DFT results

- Tl3TeBr in C2/m, +3% biaxial strain in the (100) plane: r2SCAN total energy per atom referenced to zero strain 3.073 meV per atom, mean in-plane stress σ_∥ (positive = tensile) 0.359 GPa
- HgBiOSe in C2, no. 5: TM (remark: doubtful) volume 21 Å³ per atom
- LaCoNiAs2 in I-4m2, no. 119, -1% uniaxial strain along [001]: PBEsol volume 17 Å³ per atom
- LuYTl2Te3S in Pm, no. 6: PBEsol hole conductivity effective mass (directional harmonic mean) 0.241 m₀, isotropic shear modulus μ (Hill approximation) 21.64 GPa, isotropic Young's modulus in the Voigt–Reuss–Hill (VRH) scheme 53.65 GPa, ν_VRH 0.239, longitudinal wave velocity of the polycrystalline aggregate 2.930 km s⁻¹
- In4N2PAs in I-42m: PET-OMat-S (machine-learned potential) volume 21 Å³ per atom
- CdMgZnS3 in Cc: r²SCAN+D3(BJ)-ATM relative permittivity ε_r (electronic contribution, averaged over directions) 4.820, long-wavelength index of refraction (isotropic average) 2.196
- Cd4S2SeTe in R3m, +1.5% uniaxial strain along [1-100], other dimensions held: Stillinger-Weber (force field) total energy per atom referenced to zero strain 1.757 meV per atom, applied uniaxial stress (σ > 0 for tension) 1.356 GPa
- RbBeBr3 in Cmc2_1, no. 36: r2SCAN volume 32 Å³ per atom
- BaZnTe2O7 in Ama2, no. 40, -3% biaxial strain in the (001) plane, other dimensions held: AK13 calculated direct gap E_g,dir 2.651 eV
- Na2LaScSeS3 in Pm, no. 6: MACE-MPA-0 (machine-learned potential) (remark: without LO-TO splitting) highest optical phonon frequency at Γ 265 1/cm
- Ga2Se2Te in Immm, no. 71: r2SCAN (remark: doubtful) density of states N(E) averaged over approximately E_F ± 0.2 eV 0.278 states/eV per atom
- GaVO4 in Cmcm, no. 63: HSE06 calculated direct gap E_g,dir 4.844 eV